DFT results

monoclinic hafnia, Nb(Hf)–Al(Hf) center, charge +1, spin 1/2, about C1 symmetry, nucleus: Hf with 7 O at 2.03 to 2.28 Å, 2.28 Å from the atom with the most spin by PBEsol on HSE06 geometries (remark: a lower, rearranged state exists) -> Voronoi spin population of the atom -0.010 electrons
amorphous InGaZnO4 surface model (OH coverage = 6.9 nm⁻²), band of the bend of OH bonded to Hf and In (the higher in wavenumber of 2 such; one mode per cell) at the reacting site before the step O-HfCl3* + H2O → O-HfCl2(OH)* + HCl (earlier: HfCl4 binds at O-H and loses Cl as HCl), in-plane cell area of 1.2 nm² by r²SCAN+rVV10 (remark: not checked against measurements; one small patch, and a learned potential made the glass; other bonds also changed, which the equation doesn't show) -> IR intensity per cell from the dynamic dipole normal to the surface 15 km/mol
bixbyite In2O3 (Ia-3), Se on O's site, net spin 0 μB at charge +2 and 1 μB at charge +1 by r2SCAN (remark: one charge is never the lowest (negative U); the host also self-traps holes; from an extrapolated curve; such barriers missed their lab check, and real ones can be far lower) -> Marcus-theory energy barrier to hole capture, initial charge +1 0.02 eV
Ti(0001) with 3.4×10¹⁴ Br/cm² on its terrace, etch step *TiBr2 + *Br → TiBr3(g) (the Ti is an adatom, and takes Br from the terrace), surface area of 1.19 nm² per cell by rev-vdW-DF2//r²SCAN+rVV10 (remark: not checked against measurements; its electronic state is in doubt; r2SCAN+rVV10's magnetism here may be an artefact) -> reaction energy excluding product desorption 0.07 eV
NiF2 surface with (110) orientation, reaction Ni* + TMEDA(g) → Ni(TMEDA)* (TMEDA = tetramethylethylenediamine) at a top Ni atom (originally bonded to 5 F), surface area of 1.20 nm² per cell by RPBE//r²SCAN+rVV10 (remark: not checked against measurements) -> reaction energy of ligand uptake -0.60 eV
peracetic-acid oxidation of the Si-C linkage in Si(OH)2F-CH2SiH3, a molecular model of SiC or SiCO, in aqueous solution, 3 additional explicit water molecules, 1 M etchant, stepwise oxidation by ωB97M-V/C-PCM//B3LYP-D4 (remark: this method missed its lab check; in ωB97M-V/SMD it lies below a neighboring minimum, so is no barrier from that side) -> G(TS1) − G(separated reactants) for Si–O bond formation with H transfer at 25 °C 72.5 kJ mol⁻¹
hafnium silicate (No. 141), Y(Hf)–Si(Hf) center, Q = 0, S = 1/2, point group ~Cs by PBEsol on HSE06 geometries (remark: a lower, rearranged state exists) -> combined contribution of all hafnium atoms to the net spin magnetisation -0.01 electrons, combined contribution of all oxygen atoms to the net spin magnetisation 1.02 electrons, combined contribution of all silicon atoms to the net spin magnetisation -0.01 electrons, combined contribution of all yttrium atoms to the net spin magnetisation 0.00 electrons
the reaction Al(CH3CH(CH2)CH3)2(iPr-amd)* → Al(CH3CH(CH2)CH3)2* + iPr-amd* on Al-terminated NiAl(100), iPr-amd: N,N'-diisopropylacetamidinate by rev-vdW-DF2 -> Al-N bond length in the transition state (breaking bond) 2.94 angstrom, absolute value of the transition-state imaginary frequency, frozen slab 79 cm-1, ΔZPE‡ (forward) -0.05 eV
reactant complex of the gas-phase oxidative addition Rh(EtCp)(CO) + PH3 → RhH(EtCp)(PH2)(CO), in the singlet electronic state by ωB97M-V//ωB97X-D3(BJ) (remark: not checked against measurements) -> relative enthalpy ΔH at 298 K (isolated reactants taken as zero) -184.8 kJ mol⁻¹
adsorbed BH3 → adsorbed BH2 + adsorbed H on Rh(111) bearing 2.5 Me-amd ligands per nm², 1.57 nm² cell, Me-amd: N,N'-dimethylacetamidinate by optB88-vdW//rev-vdW-DF2 (remark: the same calculation in rev-vdW-DF2 missed its lab check on clean surfaces' barriers; the clean surface's cell may differ in width) -> ΔETS relative to the clean surface (gas-phase reference for both) 0.02 eV
α-tellurium dioxide (No. 92), vanadium at the tellurium position by DD-RSH-CAM (remark: this method missed its lab check on levels) -> ZPL position for electron capture by a center of charge 0 2.88 eV, E_rel (e⁻ capture at q = 0) 1.64 eV, mean energy of the phonons coupled to electron capture by a center of charge 0 94 meV, lower bound on the Huang–Rhys factor S for electron capture in charge state 0 17.4, configuration-coordinate crossing-point barrier for electron capture by the 0 charge state 0.24 eV, free-to-bound emission peak (radiative electron capture, initial q = 0) 1.24 eV
NH/TiN(111) (1 ML, bulk-continuation N sites), surface Ti atom (bonded to 3 N, and to 2 Cl of the adsorbate; 1.0 Å above the adsorbate-free surface's top heavy atom) beside reacted Cl2 (split into 2 × Cl (on Ti)), surface concentration Γ = 1.08 nm⁻² by r²SCAN ΔSCF on r²SCAN+rVV10 geometries (remark: its lab check passed, but had no case like this; an idealized termination; its calibration, in a metal, may not carry over; other products may be lower) -> Ti 2p3/2 binding energy (referenced to the Fermi level, calibrated to one measured line) 455.88 eV
shorted VN/PbZr0.5Ti0.5O3/VN ferroelectric capacitor (tetragonal P4mm film, all layers (001)-oriented), 17 cation planes thick, ending in (Zr,Ti)O2, ordered alloy, rock-salt VN strained to fit the film, abrupt single-domain model by r²SCAN+rVV10 (remark: not checked against measurements; sensitive to spin; carriers spilled into the film in r2SCAN+rVV10, so barriers and fields reflect a pinned band edge, not the interface) -> electric flux density D at mid-thickness of the film 77.7 μC/cm2
dimolybdenum carbide (No. 60), point defect Si(i) by optB86b-vdW on r²SCAN geometries (remark: not checked against measurements) -> heat of solution of Si from bulk silicon 3.51 eV
tungsten (No. 229), Ir substituting for W at a ⟨100⟩ edge dislocation, b = ⟨100⟩, line direction ⟨011⟩, slip plane (011), defect spacing of 8.9 Å along the line by r²SCAN on PBEsol geometries (remark: this method missed its lab check) -> defect–dislocation interaction energy, with attraction counted as positive 2.06 eV
amorphous oxide of Ga and Zn in the atomic ratio 1:2, O atom (bonded to 1 Ga and 2 Zn; 3.18 Å from the defect) at interstitial H (charge -1; as H on metal; nearest metals Zn at 1.6 Å, Zn at 2.0 Å, Zn at 2.7 Å, Zn at 2.9 Å and Zn at 3.0 Å) by LAK on r²SCAN geometries (remark: such values missed their lab check; a learned potential made the glass; usually not the lowest form at this charge; includes a lasting rearrangement of the glass) -> C_Q(¹⁷O) 3.85 MHz
initially bare Ir(100), after adsorbing 6.8 F per nm², reaction F(g) → F(surface), 1.18 nm² cell by r²SCAN+rVV10 (remark: this method missed its lab check) -> ΔEr averaged over coverage from 0 to this value -3.85 eV
Si(OH)3-C2H5 cluster (modelling a low-k film, as deposited or after a plasma) undergoing Si-C bond cleavage by HF2⁻ in water, dissociative alternative pathway (not the lowest found), 3 added explicit waters, etchant concentration 1 M by r²SCAN-D4/SMD//B3LYP-D4 (remark: this method missed its lab check; rough, as a constrained structure stands in for a saddle) -> Gibbs energy of activation at 25 °C taken as the largest increase from the reactants or any preceding minimum 158.8 kJ mol⁻¹
gallium phosphide, point defect Sb(Ga), spin magnetic moments of 0 and 1 μB in charge states +2 and +1, respectively by HSE06 (remark: from an extrapolated curve; such barriers missed their lab check, and real ones can be far lower) -> classical electron-capture energy barrier from the crossing of the configuration-coordinate curves, initial charge +2 1.44 eV
zinc-blende ZnS (F-43m), Pd on Zn's site by r2SCAN (remark: the spin is unsure) -> Pd site-projected magnetic moment inside the PAW augmentation sphere, defect charge -1 0.60 μ_B
non-crystalline In–Ga–Zn oxide with [In]:[Ga]:[Zn] = 1:1:2, O atom (bonded to 1 In, 1 Ga and 1 Zn; 2.75 Å from the defect) at an O vacancy (charge +2; the missing O was bonded to 1 Ga and 3 Zn; nearest metals Zn at 2.2 Å, Zn at 2.3 Å, Zn at 2.3 Å, Ga at 2.7 Å and Zn at 3.2 Å) by HSE06 on r²SCAN geometries (remark: such values missed their lab check; a learned potential made the glass) -> C_Q(¹⁷O) 3.41 MHz
Al(N(CH3)2)3Cl(a) → Al(N(CH3)2)3(a) + Cl(a) on Al/Cu-terminated η2-CuAl(001) in the b < c < a setting by harmonic transition-state theory on optB88-vdW//rev-vdW-DF2 (remark: the same calculation in rev-vdW-DF2 missed its lab check on barriers) -> log10 kf(200 °C) in s⁻¹ 2.4, log10 kf(300 °C) in s⁻¹ 4.5, log10 kf(400 °C) in s⁻¹ 5.9, base-10 logarithm of the per-site reverse rate constant in s⁻¹ at 300 °C and unit coverages 3.4
aqueous conversion of [WF3(OH)3]²⁻ (octahedral, triplet) to [WOF3(OH)]²⁻ (square pyramidal, singlet), equation balanced using liquid H2O by ωB97M-V/SMD//B3LYP-D4 with no outer waters (remark: not checked against measurements) -> standard Gibbs energy change at 25 °C 66.3 kJ mol⁻¹
amorphous oxide of In and Ga in the atomic ratio 1:5, Ga atom (bonded to 5 O; 3.26 Å from the defect) at interstitial H (charge -1; as H on metal; nearest metals Ga at 1.6 Å, In at 2.1 Å, Ga at 3.0 Å, Ga at 3.0 Å and Ga at 3.3 Å) by HSE06 on r²SCAN geometries (remark: such values missed their lab check; a learned potential made the glass; usually not the lowest form at this charge) -> ⁷¹Ga quadrupolar coupling constant C_Q -10.5 MHz
sapphire (aluminum oxide), Si(Al)–Si(Al) center, charge -2, C3 symmetry, local vibrational mode: the 2nd highest of 2 by r2SCAN (remark: may lie within the host's longitudinal optical band) -> fractional contribution to the mode's kinetic energy from the largest contributor of 3 oxygen atoms 1.64 Å from the defect's silicon 0.20, mode kinetic energy fraction on O at 1.64 Å from the defect Si atom (2nd highest value among 3 such neighbors) 0.20, fraction of the mode's kinetic energy on an O atom 1.64 Å from the defect's Si (3rd largest fraction among 3 such atoms) 0.19, mode kinetic energy fraction on the defect Si 0.17, fraction of the mode's kinetic energy on one Si atom 2.15 Å from the defect Si atom 0.05
zinc diffusion along the (11-24)[1-100] symmetric tilt grain boundary in hexagonal close-packed ruthenium by PBEsol (remark: the same calculation in r2SCAN missed its lab check) -> energy of Zn in the substitutional position above its ground-state configuration there 0.00 eV, substitutional zinc–ruthenium vacancy pair energy relative to the most stable zinc state there 1.48 eV, energy of the Zn interstitial/interstitialcy relative to the lowest-energy Zn configuration there 0.73 eV
rhombohedral bismuth(III) selenide (No. 166), point defect P(Bi) by HSE06 -> d_min(P–Se), q = +2 2.20 angstrom, Δr(P) from the lattice site, q = +2 0.84 angstrom, d_min(P–Se), q = 0 2.32 angstrom, Δr(P) from the lattice site, q = 0 0.26 angstrom
OH-terminated α-cristobalite SiO2(101) with 4.9 single Si-OH groups per nm², band of the antisymmetric deformation of CH3 bonded to C (2 modes per cell) at the reacting site after the step Hf-O-H* + ZnEt2 → Hf-O-ZnEt* + C2H6 (earlier: HfCl4 binds at O-H and loses Cl as HCl, then H2O replaces the grafted group's Cl with OH, releasing HCl (three times)), in-plane cell area of 1.6 nm² by r²SCAN+rVV10 (remark: such values missed their lab check in r2SCAN+rVV10; the product may have lower forms) -> lowest harmonic normal-mode frequency within the band 1487 cm-1, highest harmonic frequency in the band 1493 cm-1
bare tetragonal SrTiO3(001), SrO-ended, ordered monolayer of the carboxylic acid C7H6O2 (R-COOH → RCOO* + H*, R = phenyl, H* on a surface anion), areal density 3.3 nm⁻², 1-molecule supercell by rev-vdW-DF2 (remark: this kind of calculation missed its lab check) -> SAM thickness (uncoated surface's top atom to molecules' top atom, H atoms excluded) 5.1 angstrom
GaN(0001) surface with spectator H adatoms away from the reaction site, reaction NH3(g) + C2H5* → NH2* + C2H6(g) (exchange with a surface group; the molecule's H atom bonds to the surface group's C atom, and the rest of the molecule stays on the surface) at a surface Ga atom, H coverage of 3/4 monolayer, adjacent Ga-H group, surface supercell of 1.05 nm² by RPBE//r²SCAN+rVV10 (remark: not checked against measurements) -> E(adsorbed products) − E(separated reactants), before desorption -0.28 eV, energy of desorption of the gaseous product -0.58 eV
4H-silicon carbide, C(i)–Si(C) center, charge-state-specific ground-state geometry by r2SCAN (remark: not checked against measurements) -> defect relaxation volume for q = 0 23.8 Å3, dE_f/dε for biaxial strain in the (001) plane, tension positive, q = 0 -841 meV/%, lowest slope of formation energy vs. tensile strain among defect orientations, uniaxial stress along [100], charge 0 -413 meV/%, rate of change of the formation energy with uniaxial-stress tensile strain along [100], q = 0, highest value over orientations -191 meV/%
aqueous dissociation step [As(HPO4)(OH)4]⁻ = [AsO2(HPO4)(OH)]²⁻ + H2O + H⁺, ligand, in any protonation state: phosphate by r²SCAN-D4/SMD//B3LYP-D4 with no outer waters and a literature proton hydration energy (remark: the same calculation in ωB97M-V/SMD missed its lab check; the method's mean absolute error on like measurements is 4.0 log units) -> dissociation constant (pKa, 25 °C) 4.2